Within GGA-PBE, Li$_{5}$TaO$_{5}$ (space group C2/m) (+0.8% uniaxial strain along [100]) (remark: doubtful) is found to have a hole conductivity effective mass (directional harmonic mean) of 1.837 m0.

Within optB88-vdW, SrPbHf$_{2}$O$_{6}$ (space group P4/mmm) (remark: doubtful) is found to have a hole conductivity effective mass (directional harmonic mean) of 1.605 m0.

Within r²SCAN, CaPbSn$_{2}$O$_{6}$ (space group Pmm2) (remark: doubtful) is found to have a hole conductivity effective mass (directional harmonic mean) of 1.998 m0.

ordered Sn$_{0.5}$Ge$_{0.5}$C (space group Cm) (+0.5% biaxial strain in the (001) plane) was studied in r²SCAN, where its hole conductivity effective mass (directional harmonic mean) equals 0.366 m0, its total energy per atom referenced to zero strain equals 0.818 meV atom⁻¹ and its half-trace of the in-plane stress tensor (compression negative) equals 2.033 GPa.

SnPI (space group Cm) was studied in LDA, where its hole conductivity effective mass (directional harmonic mean) equals 0.611 m0.

Mg$_{2}$PBr (space group R3m) was studied in GGA-PBEsol (remark: doubtful), where its hole conductivity effective mass (directional harmonic mean) equals 0.343 m0.

Within GGA-PBEsol, CsLi$_{6}$BiO$_{6}$ (space group R$\bar{3}$m) is found to have a hole conductivity effective mass (directional harmonic mean) of 1.663 m0.

Within GLLB-SC, ScTaCl$_{8}$ (space group P2) (+4.5% shear strain between [010] and [100]) (remark: doubtful) is found to have a hole conductivity effective mass (directional harmonic mean) of 2.289 m0.

Within r²SCAN, Ga$_{5}$AlN$_{6}$ (space group R3) (+1% uniaxial strain along [0001]) is found to have a hole conductivity effective mass (directional harmonic mean) of 0.548 m0, a total energy per atom referenced to zero strain of 1.215 meV atom⁻¹ and a tension-positive uniaxial stress of 3.620 GPa.

zinc-blende SnC (space group F$\bar{4}$3m) was studied in LDA, where its hole conductivity effective mass (directional harmonic mean) equals 0.181 m0.

Within r²SCAN, Lu$_{2}$Se$_{3}$ (space group R$\bar{3}$c) (on the lattice of Lu2S3) is found to have a hole conductivity effective mass (directional harmonic mean) of 0.329 m0.

Within GGA-PBEsol, Ta$_{3}$SbO$_{10}$ (space group Pmm2) is found to have a hole conductivity effective mass (directional harmonic mean) of 2.064 m0.

InAlZnO$_{4}$ (space group R3m) was studied in GGA-PBE, where its hole conductivity effective mass (directional harmonic mean) equals 2.452 m0.

BaAl$_{2}$TiO$_{6}$ (space group I$\bar{4}$2m) was studied in r²SCAN, where its hole conductivity effective mass (directional harmonic mean) equals 1.185 m0.

paraelectric LiNbO$_{3}$ (at 5 GPa) was studied in GGA-PBEsol (remark: doubtful), where its hole conductivity effective mass (directional harmonic mean) equals 1.696 m0.

Within r²SCAN, cubic perovskite caesium cadmium fluoride (+2% (111) biaxial strain) (remark: doubtful) is found to have a hole conductivity effective mass (directional harmonic mean) of 1.114 m0.